rhombohedral Bi2Se3, interstitial carbon atom
functional: DD-RSH-CAM
remark: a lower state may be missing; this method missed its lab check on levels
zero-phonon line energy E_ZPL for capture of a hole by the defect with charge +3: 0.45 eV
E_rel (h⁺ capture at q = +3): 0.32 eV
average phonon energy ⟨ħω⟩ for hole trapping at a defect of charge +3: 25 meV
Huang–Rhys factor (lower bound) for hole capture in the +3 charge state: 12.6
classical nonradiative hole-trapping barrier (defect charge +3 before capture): 0.01 eV

RhAl (Pm-3m), Ga solute, chemical-potential range limited by precipitation of the pure elements or by vacancies forming spontaneously, without other compounds as competing phases
functional: optB86b-vdW on r²SCAN geometries
remark: the same calculation in r2SCAN missed its lab check; this route is in doubt
equilibrium Ea for Rh-vacancy-assisted diffusion from the ground-state site, Rh-rich: 9.04 eV
equilibrium activation energy Q for diffusion via Rh vacancies in the Al-rich limit, measured from its lowest-energy site: 3.84 eV

rutile SnO2 (P42/mnm), Cr on Sn's site, charge +2, spin 1, about C2v symmetry, nucleus: O with 1 Cr at 1.88 Å and 2 Sn at 2.13 to 2.16 Å, 1.88 Å from the atom with the most spin, mean of 4 alike
functional: r²SCAN on HSE06 geometries
remark: in a test radical the isotropic part was over 25% off the all-electron value
Fermi contact hyperfine coupling a_iso of ¹⁷O: 0.15 MHz
axial component of the ¹⁷O hyperfine tensor, (A∥ − A_iso)/2: -1.62 MHz

dimer-reconstructed diamond(100)-(2×1) capped with one H per dimer atom, etch step (*C)2(*CH)CH + NF2(g) → (*C)2(*CH)C• + NHF2(g) (NF2• taking H), simulation cell of 1.01 nm²
functional: transition-state theory on r²SCAN+rVV10
remark: this method missed its lab check on barriers; semilocal DFT tends to lower or remove radicals' barriers; the products lie above the transition state
log10 of the reaction rate per free site in s⁻¹ from the gas phase at 1 Torr and 25 °C: -11.1
log10 of the reaction rate per free site in s⁻¹ from the gas phase at 1 Torr and 250 °C: -5.3
log10 of the reaction rate per free site in s⁻¹ from the gas phase at 1 Torr and 600 °C: -2.0
log₁₀ of the surface reaction rate constant k (s⁻¹) from the adsorbed state at 25 °C: -3.1

Pd (Fm-3m), one iodine atom captured by a single vacancy
functional: RPBE on rescaled r²SCAN geometries
remark: not checked against measurements; run without spin, though r2SCAN would give the crystal moments; the small cell strains the interstitial, raising its energy
base-10 logarithm of the number of vacancies per host atom needed to bind half of the iodine atoms at 100 °C: -58.7
base-10 logarithm of the number of vacancies per host atom needed to bind half of the iodine atoms at 400 °C: -32.6
base-10 logarithm of the number of vacancies per host atom needed to bind half of the iodine atoms at 800 °C: -20.4

the reaction SiCl2CH3* → CH3* + SiCl2* on Sc/Si-terminated ScSi(010) (axes c < a < b)
functional: RPBE//rev-vdW-DF2
remark: not checked against measurements
ΔE_rxn (species adsorbed separately): 0.36 eV

amorphous In-Ga-O with In:Ga = 1:5, Ga atom (bonded to 4 O; 3.84 Å from the defect) at interstitial H (charge +1; as a hydroxyl; nearest metals Ga at 2.4 Å, In at 2.6 Å, Ga at 2.7 Å, Ga at 2.9 Å and Ga at 3.0 Å)
functional: LAK on r²SCAN geometries
remark: such values missed their lab check; a learned potential made the glass
NQCC C_Q for Ga-71: 11.5 MHz

single-electron reduction of [Cu(NH2OH)3(H2O)3]²⁺ to [Cu(NH2OH)3]⁺ with dissociation of 3 H2O (aq), ligand, in any protonation state: hydroxylamine
functional: ωB97M-V/C-PCM//B3LYP-D4 with no outer waters and a literature proton hydration energy
remark: the same calculation in ωB97M-V/SMD missed its lab check
standard reduction potential vs. SHE: 0.72 V